First-principles data

InPdPtY in #186
functional: HSE06
remark: doubtful: it includes the strain energy of another functional's geometry
ΔHf: -1.09 eV per atom

Be2Cd3S4Te in R3m
functional: PBEsol
ΔHf: -0.57 eV per atom

carbon dioxide (CO2) in #136
functional: RPA@r2SCAN
ΔHf: -1.37 eV per atom

lithium bifluoride (LiHF2) in #166
functional: PBEsol
ΔHf: -2.38 eV per atom
observed: formation enthalpy -945.3 kJ/mol, or -2.449 eV/atom (298 K)

Zn2LaSbAs in #129
functional: PBEsol
ΔHf: -0.47 eV per atom

Mn5Pt in P-62m
functional: OFR2
ΔHf: 0.00 eV per atom

Ti2Ag5 in I4/mmm
functional: MS-B86bl
ΔHf: -0.05 eV per atom

ordered In0.25Ga0.75As0.25P0.25Sb0.5 in #24
functional: PBEsol
ΔHf: -0.17 eV per atom

C16H14IN3O2 in #1
functional: HSE06+D3(BJ)
remark: doubtful: it includes the strain energy of another functional's geometry
ΔHf: -0.07 eV per atom

Al4Ti2NiRh in #44
functional: HSE06
remark: doubtful: it includes the strain energy of another functional's geometry
ΔHf: -0.62 eV per atom

PtTiSi in #189
functional: PET-OMat-S (machine-learned potential)
ΔHf: -0.95 eV per atom

Al6GaP6Sb in #160
functional: r²SCAN
ΔHf: -0.60 eV per atom

hexagonal NiSe in P63/mmc
functional: r²SCAN
ΔHf: -0.27 eV per atom
observed: NiSe (phase not stated): formation enthalpy -14.7 kcal/mol (precipitated)

Mo3Rh2Ni in P-6m2
functional: PBEsol
ΔHf: -0.02 eV per atom

Al4Pt3Ru in #123
functional: RPA@r2SCAN
ΔHf: -0.94 eV per atom

Ba4PBiS in #107
functional: r²SCAN
ΔHf: -1.35 eV per atom